Computed values

Compound & Symmetry & System & Theory & Remark & Result & expt. \\
\hline
GaAl5P4As2 & Cm, No. 8 & under biaxial strain of -1% in the (001) plane & GGA-PBEsol & - & volume per atom 20.9 Å3/atom & - \\
Pb7SnSe8 & Fm-3m & +1% biaxial strain in the (001) plane, other dimensions held & HSE & - & calculated band-gap energy 0.43 eV & - \\
RbInI4O12 & C2, No. 5 & - & HSE & - & calculated direct gap Eg,dir 4.586 eV & - \\
NdZnIn3 intermetallic & I4mm, No. 107 & - & PET-OMat-S (machine-learned potential) & - & volume per atom 25.1 Å3/atom & - \\
Rb2CaMgSb2 (rubidium calcium magnesium antimonide) & P-4m2, No. 115 & uniaxial strain ∥ [001]: +1%, transverse dimensions constant & HSE & - & calculated direct gap Eg,dir 1.774 eV; strain energy per atom 0.318 meV/atom; σ (uniaxial, tension positive) 0.286 GPa & - \\
Ti2CrN3 (titanium chromium nitride) & I4/mmm, No. 139 & - & OFR2 & - & volume per atom 9.2 Å3/atom & - \\
strontium dicarbide & C2/m, No. 12 & - & HSE & - & average of the 9 shortest interatomic distances from the Sr site 2.907 Å & - \\
K2CuAuCl6 & I4/mmm & - & r²SCAN & doubtful: two programs disagree under PBEsol & calculated direct gap Eg,dir 0.299 eV & - \\
V3Se4 & P-1 & +2.25% uniaxial strain along [100] & GGA-PBEsol & - & DOS near EF (about ±0.4 eV) 0.623 states/eV per atom; largest local spin magnetic moment μ_spin 1.607 μB; strain energy per atom 3.725 meV/atom; σ (uniaxial, tension positive) 3.047 GPa & - \\
C4H10N2S4 & P21/c & at 8 GPa & PET-OMAD-S+D3(BJ) (machine-learned potential) & - & volume per atom 8.1 Å3/atom & - \\
Cu5Sn intermetallic & R32, No. 155 & [1-100], [0001] shear strain component = +0.75% & r²SCAN & - & calculated band-gap energy 0.00 eV & unstrained Cu5Sn (phase not stated): band gap 0 eV (metallic, no gap) \\
RuIr3O8 (ruthenium iridium oxide) & Immm, No. 71 & under biaxial strain of -3% in the (100) plane & r²SCAN & - & lattice parameter a 6.445 Å; b 6.172 Å; unit-cell edge length c 6.176 Å; D_calc 10.89 g/cm^3; nearest-neighbor distance averaged over all atoms 1.922 Å; shortest center-to-vertex distance in the Ir coordination polyhedron 1.924 Å & - \\
CaZrSO6 & P312, No. 149 & - & r²SCAN & - & bulk modulus K 119 GPa & - \\
Ag2CdSiS2Se2 & C2 & - & GGA-PBEsol & doubtful & ε∞ (isotropic average) 8.033; long-wavelength refractive index n∞ averaged over polarisation directions 2.834 & - \\
TlInP2S6 & P21, No. 4 & - & HSE & - & calculated band-gap energy 2.77 eV & - \\
wurtzite beryllia & - & [11-20], [1-100] shear strain component = +1.8% & Tersoff (force field) & - & strain energy per atom 1.376 meV/atom; shear component of the stress tensor 3.371 GPa & - \\